Compound	Space group	Case	Functional	Remark	Electron effective mass [electron masses]
ordered Cd0.125Hg0.25Zn0.625Te	Pm, #6	-	LDA	-	0.05
tin monoxide (SnO)	Cmc21, #36	-	rev-vdW-DF2	-	0.29
GeSe	P63mc	at 2 GPa	LDA	-	1.07
H12CuSnN2O6	P-1, #2	under biaxial strain of +3% in the (100) plane	r2SCAN+D3(BJ)	doubtful	3.69